First-principles data

| Compound | Functional | Remark | Q along [1-210] (formation + migration) [eV] | Q along [10-1-4] (formation + migration) [eV] | Change in diffusion activation energy from bulk to boundary (direction of lowest activation energy) [eV] | Segregation-corrected activation energy difference, Q_gb + E_seg − Q_bulk (easiest direction) [eV] |
|---|---|---|---|---|---|---|
| Co diffusion along the symmetric tilt grain boundary of hcp Ru with boundary plane (20-21) and tilt axis [1-210] | r²SCAN | this method missed its lab check | 3.14 | 4.31 | -1.66 | -1.99 |